| Compound | Case | Functional | Remark | Log10 of the rate constant in cm³ molecule⁻¹ s⁻¹ (100 °C, high-pressure limit) | Log10 of the rate constant in cm³ molecule⁻¹ s⁻¹ (200 °C, high-pressure limit) | Log10 of the rate constant in cm³ molecule⁻¹ s⁻¹ (300 °C, high-pressure limit) | Log10 of the rate constant in cm³ molecule⁻¹ s⁻¹ (400 °C, high-pressure limit) |
|---|---|---|---|---|---|---|---|
| gas-phase abstraction Pt(CH3COCHCOCH3)2 + Cl → Pt(CH3C(O)CHC(CH2)O)(CH3COCHCOCH3) + HCl | acac: acetylacetonate | transition-state theory with Eckart tunneling on r²SCAN-D4//ωB97X-D3(BJ) | not checked against measurements | -9.4 | -9.4 | -9.3 | -9.3 |
| gas-phase proton-transfer reaction Al(C2H5)3 + HBr → Al(C2H5)2Br + C2H6 | - | transition-state theory with Eckart tunneling on r²SCAN-D4//ωB97X-D3(BJ) | the same calculation in ωB97M-V missed its lab check on rates; overstated, as the saddle lies below the reactants | -10.5 | -11.0 | -11.4 | -11.6 |
| the gas-phase ligand exchange AlH(CH3)2 + SiH4 → AlH2(CH3) + SiH3CH3 | - | transition-state theory with Eckart tunneling on PBE0-D3(BJ)//ωB97X-D3(BJ) | not checked against measurements | -25.3 | -22.8 | -21.2 | -20.0 |
| gas-phase proton-transfer reaction WO2Cl2 + HBr → WO2BrCl + HCl | - | transition-state theory with Eckart tunneling on PW6B95-D3(BJ)//ωB97X-D3(BJ) | the same calculation in ωB97M-V missed its lab check on rates | -21.0 | -19.4 | -18.3 | -17.5 |
| protonolysis channel of the gas-phase TaI5 + (CH3)2NNH2 reaction leading to Ta(CH3N(CH3)NH)I4 + HI | - | transition-state theory with Eckart tunneling on PBE0-D3(BJ)//ωB97X-D3(BJ) | the same calculation in ωB97M-V missed its lab check on rates; overstated, as the saddle lies below the reactants | -14.7 | -14.9 | -15.0 | -15.1 |
| gas-phase proton-transfer reaction W(NH2)Cl5 + NH3 → W(NH2)2Cl4 + HCl | - | transition-state theory with Eckart tunneling on PW6B95-D3(BJ)//ωB97X-D3(BJ) | the same calculation in ωB97M-V missed its lab check on rates | -19.9 | -18.7 | -17.9 | -17.3 |
| gas-phase proton-transfer reaction Al(CH3)3 + CH3SH → Al(CH3S)(CH3)2 + CH4 | - | transition-state theory with Eckart tunneling on CCSD(T)//ωB97X-D3(BJ) | the same calculation in ωB97M-V missed its lab check on rates | -17.2 | -16.6 | -16.1 | -15.7 |
| the gas-phase protolysis TiCpCl3 + HI → TiCl3I + CpH | - | transition-state theory with Eckart tunneling on PBE0-D3(BJ)//ωB97X-D3(BJ) | the same calculation in ωB97M-V missed its lab check on rates | -34.0 | -30.0 | -27.3 | -25.4 |